| compound | system | theory | remark | mean electrostatic potential at the upper layer's atoms minus the lower's [mV] |
|---|---|---|---|---|
| a parallel bilayer of GaS in AbbA BccB stacking | under a vertical pressure of 4 GPa, sites lettered from the bottom, anions in capitals | rev-vdW-DF2 with spin-orbit coupling | not checked against measurements | -36.7 |
| 2L GaSe in the parallel AbbA BccB structure | under a vertical pressure of 2 GPa, sites lettered from the bottom, anions in capitals | HSE06 on r2SCAN+rVV10 geometries | not checked against measurements | -29.9 |
| bilayer CaI2 stacked AbC AcB with one layer rotated in plane by 180° | sites lettered from the bottom, anions in capitals | rev-vdW-DF2 with spin-orbit coupling | not checked against measurements | -6.6 |